Simulation summary

Q: What does ωB97X-D3(BJ) give for the transition state of the gas-phase protolysis Pt(CH3)2(cod) + CH3CH2OH → Pt(CH3CH2O)(CH3)(cod) + CH4 (singlet path; cod: 1,5-cyclooctadiene)?
A: The length of the breaking Pt–C bond is 2.40 Å, the Mayer bond order of the breaking Pt–C bond is 0.48, the length of the breaking H–O bond is 1.24 Å, the Mayer bond order of the breaking H–O bond is 0.40, the Pt-O distance (forming bond) is 2.27 Å and the Mayer bond order of the developing platinum–oxygen bond is 0.30.

Q: What does ωB97X-D3(BJ) give for the gas-phase MeCp protonolysis MeCpPtMe3 + CH3CH2OH → Pt(CH3CH2O)(CH3)3 + MeCpH (MeCpH: 1-methylcyclopentadiene)?
A: The R_Pt–C (reacting bond in reactant 1) is 2.31 Å, the Mayer bond order of the reacting Pt-C bond in the first reactant is 1.36, the Hirshfeld charge of Pt in the first reactant is 0.49 e, the H–O interatomic distance for the bond undergoing reaction in the second reactant is 0.96 Å and the Mayer bond order of the second reactant's reacting hydrogen–oxygen bond is 0.98.